Compound	Space group	Theory	Result
monoclinic Cl₂EuH₆N₂	C2/m	r2SCAN+rVV10	nearest neighbours (N–H) 1.02 Å; nearest neighbours (H–Cl) 2.44 Å; nearest neighbours (Eu–N) 2.63 Å
Y2IrSn2	C2/m	DFT-r2SCAN	shear modulus 44.7 GPa; Young's modulus 115 GPa; Poisson ratio 0.29; density 8.37 g/cm³; hydrostatic bulk modulus 90.2 GPa; universal anisotropy index 0.23